Calculated properties

1. SrLi2Pt in Cmcm: GGA-PBEsol θ_D from elastic constants 202.9 K
2. AlMg2Zn in #99: PET-OMat-S (machine-learned potential) θ_D from elastic constants 259.8 K
3. AuCuK2Se2 in #12: GGA-PBEsol θ_D from elastic constants 127.9 K
4. NbAs2 (niobium diarsenide) in #12, initialized in the C2 phase: GGA-PBEsol θ_D from elastic constants 451.8 K
5. Br2ClRb3 in #164: GGA-PBEsol θ_D from elastic constants 148.0 K
6. PtSi3Zr in #10: GGA-PBEsol θ_D from elastic constants 396.4 K
7. AlCoPt in #62: MACE-MPA-0 (machine-learned potential) θ_D from elastic constants 341.1 K
8. NiPtZn7 in #42, using the PtZn7Ag cell parameters: GGA-PBEsol θ_D from elastic constants 235.9 K
9. AlAuSe4Si in #82: HSE θ_D from elastic constants 233.9 K
10. ordered InP0.375Sb0.625 in #8, Cm ordering, 54% unlike pairs: PET-OMat-S (machine-learned potential) θ_D from elastic constants 216.5 K
11. As3In4N in #156: r²SCAN θ_D from elastic constants 239.9 K
12. ordered Cs3OCl0.5Br0.5 in #65: r²SCAN θ_D from elastic constants 125.5 K